[r2SCAN+SOC] GaIn₃Sc₂N₆ (space group C2/m): me* = 0.12 m₀
[TASK] HfCa₃Sr₃O₈ (space group C2/m): me* = 0.73 m₀
[r2SCAN] Ag₄Ca₂Ba₂Te₃SF₄ (space group I4mm): me* = 0.31 m₀
[r2SCAN+D3(BJ)] Ga₂TeSe (space group P6₃mc) (remark: doubtful): me* = 0.14 m₀
[v2-sregTM] Sr3SSe2 (space group Immm) (remark: doubtful): me* = 0.40 m₀
[r2SCAN] Hg₂Cs₂Br₂ICl₃ (space group Pm): me* = 0.51 m₀
[r2SCAN] AgKF₆ (space group R3̄m) (remark: doubtful): me* = 2.60 m₀
[HSE06] Al₃In₂P₃Sb₂ (space group R3m) (remark: doubtful: the gap is so narrow that the bands may be inverted): me* = 0.13 m₀
[HSE06] MoLaN₃ (space group P2₁/m): me* = 0.93 m₀
[HSE06] CdBeSi₂P₄ (space group I4̄) (remark: doubtful): me* = 0.33 m₀
[rVV10] H₄NI (space group P4/nmm): me* = 0.28 m₀
[HSEsol] NaAcPb2S4 (space group I4/mmm): me* = 0.18 m₀
[r2SCAN] TaFr₂OCl₅ (space group I4mm): me* = 1.81 m₀
[r2SCAN+rVV10] Ga₃AlTe₁₀ (space group Cm): me* = 0.31 m₀
[r2SCAN+rVV10] Mo2S2SeTe (space group C2/m), sheet, 1 layer: me* = 0.54 m₀
[rev-vdW-DF2] Ga₂In₂SSe₃ (space group Pm): me* = 0.10 m₀